the WTa2O3(210) surface (space group P4/mmm, tetragonal) was studied in r²SCAN, where its surface energy equals 1.84 J/m2.
Within r2SCAN+U, CoMgO2 (space group P4/m, tetragonal) is found to have a formation energy of -2.14 eV/atom.
Within HSE06 with spin-orbit coupling where it matters, at 300 K, BeZnS2 (space group Pmn21, orthorhombic) is found to have a density-of-states mass of the holes in HSE06 of 1.03 mₑ.
Within r²SCAN, Bi2GaCu2 (space group I4/mmm, tetragonal) is found to have a net magnetic moment of 0.00 μB/atom.
Within r²SCAN, Hf6BaCsN9 (space group P1, triclinic) is found to have a formation energy of -1.66 eV/atom.
Within r²SCAN, the ThCeO4(0001) surface (space group P-3m1, trigonal) is found to have a surface energy of 0.36 J/m2.
Within r2SCAN+rVV10, the GeO2(210) surface (space group Pbca, orthorhombic) is found to have a semilocal ionisation energy of 8.33 eV and a semilocal electron affinity of 5.33 eV.
Within LDA, LuZr3N4 (space group Pm-3m) is found to have a shear modulus of 176 GPa and a Young's modulus of 434 GPa.
KNa11BiNb3O16 (space group Cm) was studied in HSE, where its calculated band gap equals 3.95 eV.
Within r²SCAN, La2O6S (space group C2/c, monoclinic) is found to have a bulk modulus of 111 GPa.
Within r2SCAN+rVV10, Ga12Ba32O (space group P-1, triclinic) is found to have a formation energy of -0.38 eV/atom.
Within r²SCAN, Ga2Sc4YSrSi2S2 (space group Pmmn, orthorhombic) is found to have a volume of 20.6 Å³/atom.
V10Mg11O21 (space group C2/m, monoclinic) was studied in HSE, where its calculated band gap equals 2.89 eV.
Within r2SCAN+rVV10, InGa3Sb2As2 (space group P21) is found to have a density of 5.59 g/cm³, an energy above competing phases of 43 meV/atom and a cohesive energy of 3.21 eV/atom.
Within r²SCAN, TaTi3N4 (space group I4/mmm, tetragonal) is found to have a density of 8.07 g/cm³, an energy above competing phases of 61 meV/atom, a cohesive energy of 6.88 eV/atom and a states at Fermi level of 0.43 per eV per atom.
Within r²SCAN, the Be2SiS2Br4(110) surface (space group Fdd2, orthorhombic) is found to have a surface energy of 0.18 J/m2.
Within HSE, MoSmN3 (space group R3c, rhombohedral) is found to have a volume of 12.4 Å³/atom.
GaHg2NaSe4 (space group I-4, tetragonal) was studied in the study of doping limits (r2SCAN, against HSE06's band edges), where its p-type doping limit above the valence-band top equals 0.91 eV and its n-type doping limit below the conduction-band bottom equals -0.26 eV.
W13Ta3Rb3S32 (space group P-6, hexagonal) was studied in derived from HSE06, and from the study of doping limits (r2SCAN+rVV10, against HSE06's band edges), where its span between the two doping limits equals 0.64 eV.
Al2TiSi (space group Pmma, orthorhombic) was studied in r²SCAN, where its net magnetic moment equals 0.00 μB/atom.
PaSc7Bi7AcSr16O48 (space group P-1, triclinic) was studied in HSE, where its volume equals 14.1 Å³/atom.
GaFeCdCaO5 (space group P212121, orthorhombic) was studied in r2SCAN+U, where its largest atomic moment equals 3.92 μB, its magnetisation equals 0.00 T and its lead of parallel spins over the best other order equals -180 meV per magnetic atom.
YBaKH6 (space group F-43m, cubic) was studied in r²SCAN, where its volume equals 18.4 Å³/atom.
A neutral copper vacancy in VCuKRbTe4 (space group P2/c, monoclinic) was studied in r2SCAN+rVV10, where its change of the net moment by a vacancy equals 0.00 μB.